cubic boron nitride (F$\bar{4}$3m), B$_{\mathrm{i}}$ defect, spin-polarized, total moment 1 μB at charge state 0 and 0 μB at charge state -1 by DD-r²SCAN (remark: such values missed their lab check) => emission width at 0 K (electron capture at charge 0) 0.63 eV, emission width at 0 K (hole capture at charge -1) 0.65 eV
zincblende zinc sulfide, Pb$_{\mathrm{Zn}}$ defect, spin-polarized, total moment 1 μB at charge state +1 and 0 μB at charge state 0 by DD-r²SCAN (remark: such values missed their lab check) => emission width at 0 K (electron capture at charge +1) 0.31 eV, emission width at 0 K (hole capture at charge 0) 0.26 eV
α-Al2O3 (R-3c), Hg on Al's site, net spin 1 μB at charge 0 and 0 μB at charge -1 by HISS (remark: such values missed their lab check) => emission width at 0 K (electron capture at charge 0) 0.61 eV, emission width at 0 K (hole capture at charge -1) 0.56 eV
cubic scandium oxide, V$_{\mathrm{Sc}}$ defect, 6-coordinate Sc site, mean Sc–O bond length 2.12 Å, spin-only moments 1 μB (charge 0) and 0 μB (charge -1) by r2SCAN meta-GGA (remark: one charge is never the lowest (negative U); such values missed their lab check) => emission width at 0 K (electron capture at charge 0) 0.65 eV
gallium phosphide, Hf$_{\mathrm{Ga}}$ defect, spin-polarized, total moment 0 μB at charge state +1 and 1 μB at charge state 0 by HISS (remark: such values missed their lab check) => emission width at 0 K (electron capture at charge +1) 0.13 eV, emission width at 0 K (hole capture at charge 0) 0.13 eV
cubic carbon (Fd$\bar{3}$m), Zn$_{\mathrm{C}}$ defect, spin-polarized, total moment 2 μB at charge state 0 and 1 μB at charge state -1 by HSE06 hybrid DFT (remark: the spin is unsure; such values missed their lab check) => emission width at 0 K (hole capture at charge -1) 0.24 eV
beta-Si3N4 (P63/m), B on Si's site next to O on N's site, on the N site with 3 Si neighbours at a mean 1.73 Å, net spin 0 μB at charge 0 and 1 μB at charge -1 by DD-r²SCAN (remark: one charge is never the lowest (negative U); such values missed their lab check) => emission width at 0 K (hole capture at charge -1) 0.92 eV
HfZrO4 (Pc), Sc on Hf's site next to a vacancy of O, on the O site with 2 Hf + 1 Zr neighbours at a mean 2.11 Å, net spin 1 μB at charge 0 and 0 μB at charge -1, in a metastable form at charge -1 by r2SCAN meta-GGA (remark: the host also self-traps holes; such values missed their lab check) => emission width at 0 K (hole capture at charge -1) 0.48 eV